Simulation summary

| Compound | System | Functional | Remark | Intrinsic coercive field from the maximum slope of the switching path, forward [MV/cm] | Backward-switching intrinsic Ec, from the steepest gradient of the energy–polarization path [MV/cm] |
|---|---|---|---|---|---|
| polar orthorhombic ZrO2 (Pca2₁) with N on 3.12% of anion sites, charge-compensated by vacancies on 1.56% of O sites | (001) film at 0% biaxial strain (Zr32O61N2 cell), homogeneous reversal with exchange of polar and spacer layer roles | r2SCAN+rVV10 | this method missed its lab check; real films switch at far lower fields | 8.8 | 5.2 |
| Sc-doped polar orthorhombic HfO2 (Pca2₁) with Sc on 6.25% of cation sites and charge-compensating vacancies on 1.56% of O sites | (001) layer under equibiaxial strain of +1%, one Hf30Sc2O63 special quasi-random cell, domain-wall-free polarization reversal through the tetragonal phase | LDA | the same calculation in r2SCAN+rVV10 missed its lab check; the tetragonal structure is distorted; real films switch at far lower fields | 16.2 | 15.0 |
| polar orthorhombic (Pca21) HfO2 with Si on 3.12% of the cation sites and Ti on 3.12% of the cation sites | zero stress, single Hf30SiTiO64 SQS, homogeneous polarization switching via Pbcm, O ions crossing the cation planes | r²SCAN | the same calculation in r2SCAN+rVV10 missed its lab check; real films switch at far lower fields | 20.4 | 20.1 |
| polar Pca2₁ phase of ZrO2 with 6.25 cat.% Al and compensating vacancies on 1.56% of O sites, the Al filling adjacent cation planes perpendicular to b in turn | zero stress, Zr30Al2O63 supercell, homogeneous polarization switching via the tetragonal phase | r2SCAN+rVV10 | this method missed its lab check; the path passes a structure below both polar states; real films switch at far lower fields | 5.7 | 8.6 |
| Ca-doped polar orthorhombic HfO2 (Pca2₁) with Ca on 6.25% of cation sites and charge-compensating vacancies on 3.12% of O sites | biaxially strained (-2%) (001) film, single Hf30Ca2O62 SQS, coherent polarization reversal, O-crossing path through Pbcm (cation planes traversed) | LDA | the same calculation in r2SCAN+rVV10 missed its lab check; real films switch at far lower fields | 22.6 | 22.8 |
| La–Gd co-doped polar o-phase Hf0.5Zr0.5O2 (Pca2_1) with La on 3.12% and Gd on 3.12% of cation sites, compensated by vacancies on 1.56% of O sites | stress-free, one SQS (Hf15Zr15LaGdO63), homogeneous switching, polar layers become spacers and spacers become polar | r2SCAN+rVV10 | this method missed its lab check; real films switch at far lower fields | 10.3 | 10.2 |
| polar orthorhombic (Pca21) ZrO2 with Eu on 6.25% of the cation sites and compensating vacancies on 1.56% of the O sites | stress-free, one quasi-random Zr30Eu2O63 cell, uniform polarization reversal with the polar and spacer layers swapping roles | r2SCAN+rVV10 | this method missed its lab check; real films switch at far lower fields | 4.8 | 4.9 |
| polar orthorhombic (Pca21) Hf0.5Zr0.5O2 with Sc on 9.38% of the cation sites and V on 9.38% of the cation sites | stress-free, one quasi-random Hf13Zr13Sc3V3O64 cell, uniform polarization reversal with oxygen crossing the cation planes, through Pbcm | LDA | the same calculation in r2SCAN+rVV10 missed its lab check; real films switch at far lower fields | 13.9 | 11.6 |
| wurtzite Al0.75Sc0.25N with Si on 4.17% of the cation sites and C on 4.17% of the anion sites | stress-free, one quasi-random Al34Sc12Si2C2N46 cell, uniform polarization reversal through the layered hexagonal structure | LDA | the same calculation in r2SCAN+rVV10 missed its lab check; real films switch at far lower fields | 13.0 | 11.9 |
| Ca/Zr co-substituted wurtzite AlN with cation-site fractions of 16.7% Ca and 16.7% Zr | (0001) thin film, in-plane biaxial strain -2%, one Al32Ca8Zr8N48 quasirandom supercell, homogeneous ferroelectric switching along the path through the planar h-BN-like configuration | LDA | the same calculation in r2SCAN+rVV10 missed its lab check; real films switch at far lower fields | 33.2 | 34.3 |
| In-doped polar orthorhombic ZrO2 (Pca2₁) with In on 6.25% of cation sites and charge-compensating vacancies on 1.56% of O sites | biaxially strained (+2%) (001) film, single Zr30In2O63 SQS, coherent polarization reversal, O-crossing path through Pbcm (cation planes traversed) | LDA | the same calculation in r2SCAN+rVV10 missed its lab check; real films switch at far lower fields | 15.9 | 13.7 |
| Tb-doped polar orthorhombic ZrO2 (Pca2₁) with Tb on 6.25% of cation sites and charge-compensating vacancies on 1.56% of O sites | stress-free, one Zr30Tb2O63 SQS, homogeneous ferroelectric reversal along the tetragonal-mediated path | r2SCAN+rVV10 | this method missed its lab check; real films switch at far lower fields | 7.1 | 5.4 |